Computed values

Calculations on La4N3 in C2/m with r2SCAN+rVV10 yield a formation energy of -1.37 eV/atom. With DFT-r2SCAN, we obtain for LiSc<sub>2</sub>O<sub>3</sub> in Cmmm, No. 65 a formation energy of -3.21 eV/atom. With DFT-r2SCAN, we obtain for HfCu<sub>2</sub>Zn in Fm-3m, No. 225 a formation energy of -0.21 eV/atom. With DFT-r2SCAN, we obtain for indium antimonate (InSbO<sub>4</sub>) in Cmmm, No. 65 a formation energy of -1.70 eV/atom. With r2SCAN+rVV10, we obtain for K2AuSb in Cmcm a formation energy of -0.59 eV/atom. With rev-vdW-DF2, we obtain for Bi<sub>2</sub>Al<sub>2</sub>Te<sub>5</sub> in P-3m1, No. 164 a formation energy of -0.22 eV/atom. Calculations on Co<sub>3</sub>SnSi<sub>2</sub> in P1, No. 1 with DFT-r2SCAN yield a formation energy of -0.13 eV/atom. With DFT-r2SCAN, we obtain for Mn<sub>5</sub>Ga<sub>2</sub>Si in Cmcm, No. 63 a formation energy of -0.23 eV/atom. Calculations on Y<sub>2</sub>CSe in R-3m, No. 166 with r2SCAN+rVV10 yield a formation energy of -1.44 eV/atom. Calculations on Cr<sub>5</sub>Se<sub>8</sub> in C2/m, No. 12 with r2SCAN+rVV10 yield a formation energy of -0.78 eV/atom. With DFT-r2SCAN, we obtain for CaBi<sub>2</sub>Se<sub>2</sub>F<sub>4</sub> in I4/mmm, No. 139 a formation energy of -2.29 eV/atom. Calculations on La<sub>2</sub>Sn<sub>2</sub>SiO<sub>9</sub> in C2/m, No. 12 with DFT-r2SCAN yield a formation energy of -2.84 eV/atom. Calculations on antiperovskite Ni<sub>3</sub>CdN with DFT-r2SCAN yield a formation energy of -0.10 eV/atom. Measurements on Fe2TiO5 (Cmcm) find a formation enthalpy of -1753.5 kJ/mol, or -2.2717 eV/atom (pseudobrookite, 298 K). With DFT-HSE06, we obtain for Fe2TiO5 in Cmcm a formation energy of -2.29 eV/atom. Calculations on Sr<sub>16</sub>MnV<sub>7</sub>O<sub>32</sub> in C2/m, No. 12 with r2SCAN+U yield a formation energy of -2.98 eV/atom. With r2SCAN+rVV10, we obtain for tellurium pentoxide (Te<sub>2</sub>O<sub>5</sub>) in P2<sub>1</sub>, No. 4 a formation energy of -1.06 eV/atom. Calculations on MgTi<sub>2</sub>O<sub>4</sub> in I4<sub>1</sub>/a, No. 88 with r2SCAN+U yield a formation energy of -3.13 eV/atom. Calculations on YMn2C2 in Fddd, No. 70 with DFT-r2SCAN yield a formation energy of -0.23 eV/atom. With DFT-HSE06, we obtain for Ba9Nb10O30 in P-1 a formation energy of -2.92 eV/atom. With r2SCANh, we obtain for Ag8Hf3Sn(PO4)8 in P-1 a formation energy of -2.17 eV/atom. With DFT-r2SCAN, we obtain for CoZnSb<sub>2</sub> in P-3m1, No. 164 a formation energy of -0.04 eV/atom. Calculations on YCu<sub>4</sub>P<sub>2</sub> in P4<sub>2</sub>/mnm, No. 136 with DFT-r2SCAN yield a formation energy of -0.60 eV/atom. With r2SCAN+rVV10, we obtain for NdFeRu in Imma, No. 74 a formation energy of -0.08 eV/atom. Calculations on LaIr<sub>2</sub>Ge<sub>2</sub> in P4/nmm, No. 129 with r2SCAN+rVV10 yield a formation energy of -0.87 eV/atom. With HSE06+D3, we obtain for germanium diarsenide (GeAs<sub>2</sub>) in Pbam, No. 55 a formation energy of -0.04 eV/atom. Calculations on LaNi<sub>5</sub>Ge<sub>3</sub> in Cmcm, No. 63 with DFT-PBEsol yield a formation energy of -0.56 eV/atom. With DFT-r2SCAN, we obtain for Sc<sub>3</sub>Pd<sub>4</sub> in R-3, No. 148 a formation energy of -0.92 eV/atom. Calculations on Hg<sub>8</sub>Cd<sub>7</sub>WTe<sub>8</sub>S<sub>8</sub> in P1, No. 1 with r2SCAN+rVV10 yield a formation energy of -0.29 eV/atom. With r2SCAN+rVV10, we obtain for Cd8Zn23MnTe32 in P-42m a formation energy of -0.52 eV/atom. With DFT-r2SCAN, we obtain for K<sub>2</sub>CrO<sub>3</sub> in Cmc2<sub>1</sub>, No. 36 a formation energy of -2.02 eV/atom. Calculations on Nb<sub>3</sub>WMo in I4mm, No. 107 with r2SCAN+rVV10 yield a formation energy of -0.07 eV/atom. With r2SCAN+rVV10, we obtain for TiAuAl<sub>2</sub> in P4/mmm, No. 123 a formation energy of -0.53 eV/atom.